DFT results

[PBE+U] gadolinium manganese nickel oxide Gd2MnNiO6 (P21/c, monoclinic): formation energy = -2.80 eV/atom
[TPSS] indium gold oxide InAu3O2 (Pmma, orthorhombic) (remark: doubtful: it includes the strain energy of another functional's geometry): formation energy = -0.01 eV/atom
[revPBE] scandium indium aluminum nitride Sc3In2Al3N8 (C2/m, monoclinic), C2/m-ordered, unlike-pair fraction 33% (remark: doubtful: it includes the strain energy of another functional's geometry): formation energy = -0.80 eV/atom
[DFT (LDA)] silver sulfide bromide (R3, rhombohedral): formation energy = -0.24 eV/atom
[PET-OMAD-S (machine-learned potential)] BiAsTe2 (P3m1) (remark: doubtful: it includes the strain energy of another functional's geometry): formation energy = -0.09 eV/atom
[PET-OMat-S (machine-learned potential)] intermetallic Fe5Mn4Pt (P4/mmm, tetragonal): formation energy = 0.05 eV/atom
[DFT (PBEsol)] SnSi2CGe2 (P3m1, trigonal) (remark: doubtful: it includes the strain energy of another functional's geometry): formation energy = 0.54 eV/atom
[MS2] strontium tin fluoride SrSnF4 (R-3m, rhombohedral) (remark: doubtful: it includes the strain energy of another functional's geometry): formation energy = -3.06 eV/atom
[DFT (PBE)] Co8Ni4As4P (I4/m): formation energy = -0.24 eV/atom
[DFT (r2SCAN)] Y2NBr3 (Ibam, orthorhombic): formation energy = -2.19 eV/atom
[AM05] bismuth ruthenium titanium oxide BiRuTi2O6 (R3, rhombohedral): formation energy = -1.96 eV/atom
[r²SCAN+rVV10] 2H-silicon carbide (P63mc, hexagonal), initial structure: wurtzite (remark: doubtful: it includes the strain energy of another functional's geometry): formation energy = -0.36 eV/atom [measured: SiC (phase not stated): formation enthalpy -65.3 kJ/mol (298 K, marked uncertain)]
[PET-OMAD-S (machine-learned potential)] NbTa2CN2 (P-6m2, hexagonal): formation energy = -1.02 eV/atom
[PW91] Bi3SbTe6, sheet (remark: doubtful: it includes the strain energy of another functional's geometry): formation energy = -0.17 eV/atom
[RPBE] KSbO2 (R-3m, rhombohedral): formation energy = -1.13 eV/atom
[DFT (r2SCAN)] scandium aluminum nitride Sc3Al2N5 (I4/mmm, tetragonal) (remark: doubtful: it includes the strain energy of another functional's geometry): formation energy = -1.83 eV/atom